1. 4H-SiC, Ir_Si, 4H polytype, charge -2, spin 3/2, on the hexagonal site of Si, about C3v symmetry, nucleus: C with 4 Si at 1.87 to 1.90 Å, 4.8 Å from the atom with the most spin, mean of 3 alike: PBEsol on HSE06 geometries isotropic ¹³C hyperfine coupling a 4.47 MHz, axial ¹³C hyperfine coupling b (A∥ = a + 2b) 0.41 MHz, net spin on the atom (in its Voronoi cell) 0.013 electrons
2. cubic diamond (C), Mg_C–O_C center, charge +2, spin 1, about C3v symmetry, nucleus: C with 3 C at 1.48 to 1.49 Å and 1 Mg at 1.87 Å, with the most spin, mean of 3 alike: HSE06 isotropic ¹³C hyperfine coupling a 30.6 MHz, axial ¹³C hyperfine coupling b (A∥ = a + 2b) 24.9 MHz, net spin on the atom (in its Voronoi cell) 0.402 electrons, net s spin on the atom (in its PAW sphere) 0.017 electrons, net p spin on the atom (in its PAW sphere) 0.268 electrons